initially clean β-Si3N4(10-10) surface after adsorption of 6.8 HCl molecules per nm², 1.32 nm^2 surface supercell by HSE06//r2SCAN+rVV10 (remark: a rebuilt layer, which a real surface needn't reach) => VBM of the upper half of the slab vs. vacuum -7.01 eV, E_LUMO − E_vac for the upper half of the slab -1.41 eV
CH3CH2CH2CH(ads) → CH3CH2CH2C(ads) + H(ads) on Al-terminated RuAl(100) by optB88-vdW//rev-vdW-DF2 (remark: the same calculation in rev-vdW-DF2 missed its lab check) => Ea from the adsorbed reactant 1.51 eV
post-reaction complex for the gas-phase ligand metathesis SiF4 + AlH3 → SiHF3 + AlH2F, spin-zero state by PW6B95-D3(BJ)//ωB97X-D3(BJ) (remark: not checked against measurements) => relative enthalpy ΔH at 298 K (isolated reactants taken as zero) -85.4 kJ/mol
ligand-exchange intermediate for CuCl(g) + Al(CH3)3(g) → Cu(CH3)(g) + Al(CH3)2Cl(g), on the singlet surface, new bonds made with the old ones still present by ωB97X-D3(BJ) => scissile Cu–Cl bond distance 2.22 Å, MBO of the Cu–Cl bond that breaks in the reaction 0.59, scissile Al–C bond distance 2.30 Å, MBO of the Al–C bond that breaks in the reaction 0.44, r(Cu–C) for the bond made in the reaction 2.00 Å, MBO of the Cu–C bond that forms in the reaction 0.71
cubic iridium (Ir) in Fm-3m, C at a vacancy trap site by r2SCAN+rVV10 on rescaled r2SCAN geometries (remark: not checked against measurements) => log₁₀ cv for 50% C trapping at 100 °C (cv in vacancies per host atom) -16.5, log₁₀ cv for 50% C trapping at 400 °C (cv in vacancies per host atom) -9.5, log₁₀ cv for 50% C trapping at 800 °C (cv in vacancies per host atom) -6.2
the gas-phase reaction Ti(CH3CH(CH3)O)4 → Ti(CH3CH(CH3)O)3(CH3CHO) + CH3 by PBE0-D3(BJ) (remark: not checked against measurements) => ΔrH(298 K) 335.6 kJ/mol, reaction entropy at 298 K and 1 bar 198 J/(mol K)
the reaction Ti(CH3NCH2)(N(CH3)2)2(Cp)* → Ti(N(CH3)2)2(Cp)* + CH3NCH2* on Al-terminated γ-TiAl(110) by r2SCAN+rVV10//rev-vdW-DF2 (remark: this method puts whole depositions too far uphill; the slab's lower magnetic state isn't used) => reaction energy with each species adsorbed separately -1.39 eV
wurtzite AlN alloyed with Be and Hf at 8.33% and 8.33% of the cation sites, respectively, cell and ions relaxed to zero stress, single Al40Be4Hf4N48 SQS cell by LDA (remark: the same calculation in r2SCAN+rVV10 missed its lab check) => k_t² 12.3 %
orthorhombic Lu3Cu4Ge4 in Immm, relaxed using the r2SCAN functional, a the shortest axis and c the longest by r2SCAN with spin–orbit coupling => G/A (ballistic) across (111) 0.290 ×10¹⁵ S/m²
Pca2₁ Hf0.5Zr0.5O2 with 25% Ce on the cation sites, stress-free, single Hf12Zr12Ce8O64 special quasirandom structure, collective polarization reversal through the nonpolar tetragonal intermediate by r²SCAN (remark: not checked against measurements) => barrier height for polarization switching 17.5 meV per formula unit, ΔE between final and initial polarization states, E_final − E_initial, with dopants kept on their original sites -2.6 meV per formula unit, half of the polarisation reversal 2P_s along the c-axis 38.4 μC/cm²
[Fe(C3H2O4)(H2O)4]+ in aqueous media, octahedral, sextet, ligand bound by 2 carboxyl O; ligand, in any protonation state: malonate by B3LYP-D4/C-PCM with no outer waters => distance from the most positive H to its bonded O atom 0.973 Å, ZPVE 401.5 kJ/mol, Fe coordination number 6
tetragonal CaRu2As2 in I4/mmm, r2SCAN-optimized geometry by r²SCAN => G/A (ballistic) across (001) 0.437 ×10¹⁵ S/m², G/A (ballistic) across (100) 0.323 ×10¹⁵ S/m², G/A (ballistic) across (110) 0.312 ×10¹⁵ S/m², G/A (ballistic) across (101) 0.339 ×10¹⁵ S/m², G/A (ballistic) across (111) 0.323 ×10¹⁵ S/m²
one added water molecule (whole or as two hydroxyls) in amorphous Ga-Zn oxide (Ga:Zn = 1:2), at a site beside a void where it rests at charge 0 as two hydroxyls, with O bonded to Ga at 1.92 Å, Zn at 2.13 Å, Zn at 2.16 Å, and O bonded to Ga at 1.86 Å, Zn at 2.16 Å by HSE06 (remark: a learned potential made the glass; not checked against measurements, and a related check on crystals missed; one site in one model) => energy difference ΔE (two hydroxyls minus intact molecule) -0.14 eV
fourth transition state in the aqueous cleavage of the Al-O bond of Al(OH)2(H2O)-OSi(OH)3 (a cluster model of a silicate of Al) by HF2⁻ with NH4⁺, 3 further explicit waters, etchant at 1 mol/L, its parts already together, a path on which the metal first binds the new group; at this point: Al-O breaks by ωB97M-V/SMD//B3LYP-D4 => Wiberg bond index (WBI) for the Al-O bond to the departing group 0.14, partial charge on the central Al from IAO population analysis 1.56 e, leaving O atom charge (IAO) -0.88 e
wurtzite AlP, 180° domain wall, (10-10) wall plane, m-plane IDB*, +3% basal-plane biaxial strain by HSE06 on r2SCAN+rVV10 geometries (remark: not checked against measurements; small changes of the gap are unreliable) => calculated band gap (of a single domain, on the supercell's k-mesh) 2.44 eV, calculated band gap (with the walls, on the supercell's k-mesh) 2.35 eV, ΔEv (relative to single domain) 0.07 eV, conduction band edge energy referenced to the single-domain conduction band edge -0.03 eV
pristine Mo(110), reaction MoCl5 → MoCl4* + Cl* at a full inhibitor layer of trimethylamine (bound by NMe3 → C3H8N* + ½ H2; 3.3 per nm²), less one molecule per cell,, A = 1.54 nm², P = 10 Pa by transition-state theory on rev-vdW-DF2//r2SCAN+rVV10 (remark: not checked against measurements; from a constrained structure, not a true saddle; other bonds change too; with estimated vibrations) => log10(r_net / s⁻¹) per site at 250 °C, competing reactions neglected 4.1, log10(r_net / s⁻¹) per site at 400 °C, competing reactions neglected 4.1, log10(r_net / s⁻¹) per site at 550 °C, competing reactions neglected 4.0
amorphous indium-zinc oxide (1:1 In:Zn), In atom (neighbours O at 2.13, 2.14, 2.19, 2.19, 2.27 and 2.37 Å; nearest metal Zn at 2.87 Å; 4.28 Å from the defect) at an O vacancy (charge +1; the missing O was bonded to 1 In and 2 Zn; nearest metals Zn at 1.8 Å, In at 2.0 Å, Zn at 2.3 Å, Zn at 3.4 Å and Zn at 3.5 Å) by HSE06 on r2SCAN geometries (remark: a learned potential made the glass; this form is never the stable one in HSE06) => integrated s spin density within the atom's PAW sphere -0.001 electrons, p component of the local spin magnetization in the PAW sphere -0.001 electrons, local d spin magnetization in the PAW sphere 0.000 electrons
free-standing (112) slab of tetragonal (P42/nmc) ZrO2 with 8 cation layers, 3 adsorbed NH3 per face per 37 Å² surface unit cell, indices based on a 3.6 × 3.6 × 5.2 Å unit cell by r2SCAN+rVV10 (remark: not checked against measurements; it may have no barrier to the lower form; some molecules are loosely bound and turn easily; sensitive to the arrangement of H; only metastable) => magnitude of the vacuum potential step across the slab 0.00 eV, IE shift vs. bare film (from bulk Ev, avg. of both faces) -0.75 eV
bare Cu(111) surface, surface Cu atom (bonded to 9 Cu, and to O of the adsorbate; level with the adsorbate-free surface's top heavy atom; one of 2 alike) beside intact adsorbed W(CO)6, θ = 1.14 nm⁻² by r2SCAN ΔSCF on r2SCAN+rVV10 geometries (remark: its lab check passed, but had no case like this; at best metastable, as a reacted form is lower) => Fermi-referenced Cu 2p3/2 XPS binding energy calibrated to a single measured peak 932.63 eV, XPS chemical shift of Cu 2p3/2 from the substrate component -0.18 eV, initial-state part of BE(Cu 2p3/2) − BE(substrate Cu 2p3/2) -0.27 eV, final-state contribution to the Cu 2p3/2 core-level shift relative to the substrate peak 0.09 eV
α-alumina in R-3c, V_Al-Si_Al pair, charge -1, spin 1/2, about C1 symmetry, nucleus: Al with 6 O at 1.84 to 1.99 Å, 1.99 Å from the atom with the most spin by DD-PBE0 on HSE06 geometries => ²⁷Al nuclear quadrupole coupling constant (NQCC) 4.92 MHz, Voronoi spin population of the atom -0.006 electrons
system of two uncharged Os atoms in free space, lowest potential curve found, separated-atom asymptote set to zero by scalar-relativistic r2SCAN (remark: not checked against measurements) => E_int at R = 0.45 Å 7594.0 eV, E_int at R = 0.5 Å 5332.1 eV, E_int at R = 0.6 Å 2694.1 eV, E_int at R = 0.7 Å 1470.9 eV, E_int at R = 0.8 Å 837.7 eV, E_int at R = 0.9 Å 489.4 eV
OH-terminated α-quartz SiO2(0001) (geminal silanols, 9.7 OH/nm²), etch step (*O)2SiF(OH) + HF(g) + NH3(g) → (*O)2SiF2 + H2O(g) + NH3(g) (HF replacing OH, with NH3 as the proton's relay), supercell cross-section 1.44 nm² by HSE06-D3(BJ)//r2SCAN+rVV10 with a ωB97M-V cluster correction (remark: not checked against measurements) => ΔE (separated reactants → separated products) 0.11 eV, energy change on forming the adsorbed products from the separated reactants -0.62 eV, desorption energy E_des of both gas-phase products 0.73 eV
gas-phase dissociative ionization e⁻ + SnF4(thf) → SnF3(thf)⁺ + F + 2 e⁻, thf: tetrahydrofuran by r2SCAN-D4//ωB97X-D3(BJ) (remark: not checked against measurements) => thermochemical onset at 0 K 12.23 eV
cubic nickel monoaluminide (NiAl) in Pm-3m, under uniaxial strain perpendicular to (111), in-plane lattice parameters fixed by r²SCAN => P-wave modulus M at small strain 355 GPa